Simulation summary

| Compound | Space group | Method | Remark | net spin moment [Bohr magnetons per atom] |
|---|---|---|---|---|
| TiNb₂MoHg | I4mm, #107 | r²SCAN+rVV10 | - | 0.00 |
| Zn₃O₂S | Cmc2₁, #36 | HSE | - | 0.00 |
| orthorhombic BaNi₂P₄ | - | r²SCAN | - | 0.00 |
| cubic Rb₂GeF₆ | - | r²SCAN+rVV10 | - | 0.00 |
| Mo₃Mn | Pm-3n, #223 | r²SCAN | - | 0.00 |
| NaAg₂SbO₄ | P2/c, #13 | r²SCAN | - | 0.00 |
| Cs₂AgGaF₆ | R-3m, #166 | r²SCAN+rVV10 | - | 0.00 |
| Sm₂O₂Te | I4/mmm, #139 | r²SCAN | 4f moments left out | 0.00 |
| UOBr₄ | I4/m, #87 | r²SCAN+D4 | - | 0.00 |
| ScZrInN | P-3m1, #164 | r²SCAN | - | 0.00 |
| In2TiF6 | Fm-3m | r²SCAN+rVV10 | - | 0.00 |
| NaBaBr₃ | Cmcm, #63 | r²SCAN | - | 0.00 |
| CoTiO3 | R-3 | r²SCAN+U | - | 0.00 |
| NaGaOSe | P63/m | r²SCAN | - | 0.00 |
| LaNiGe2Si | Imm2 | r²SCAN | - | 0.00 |
| ordered Hf₀.₂₅Zr₀.₇₅Os | I4/mmm, #139 | r²SCAN | - | 0.00 |
| YCuS2 | P21/c | r²SCAN+rVV10 | - | 0.00 |
| ScMoC2 | Pmmn | r²SCAN | - | 0.00 |
| Ag₂CuTaSe₄ | P-42m, #111 | GGA-PBE | - | 0.00 |
| La₂ZnSb | Fm-3m, #225 | r²SCAN+rVV10 | - | 0.00 |
| YReB₂ | Pnma, #62 | r²SCAN | - | 0.00 |
| Re2Os4AlB5 | P-6m2 | r²SCAN | - | 0.00 |
| Cs2CaH4 | I4/mmm | r²SCAN+rVV10 | - | 0.00 |
| NiSb₂ | Pa-3, #205 | r²SCAN | - | 0.00 |
| Sc₂RuAg₂ | I4/mmm, #139 | GGA-PBEsol | - | 0.00 |
| TaPtTl | F-43m | r²SCAN | - | 0.00 |
| Tb₄Si₃O₁₂ | I-43d, #220 | r²SCAN | 4f moments left out | 0.00 |
| TiSF | Pmmn | rev-vdW-DF2 | - | 0.00 |
| La₂Ir₃Ge₄ | Cmcm, #63 | r²SCAN | - | 0.00 |
| K₂Ag₃BH₄ | P3m1, #156 | r²SCAN+rVV10 | - | 0.00 |
| Y3CSb | Pm-3m | r²SCAN | - | 0.00 |
| Ir₂BeAl | Fm-3m, #225 | r²SCAN | - | 0.00 |